r2SCAN+rVV10 run on substrate-free film of 5 cation layers cut parallel to (112̄0) from a wurtzite-type AlN crystal (P63mc), bare (remark: not checked against measurements) finished: surface stress along the cell's 4.97 Å edge (positive if tensile) = -0.74 N/m, surface stress perpendicular to the cell's 4.97 Å edge (positive if tensile) = -0.73 N/m, magnitude of the shear surface stress along the cell's 4.97 Å edge = 0.00 N/m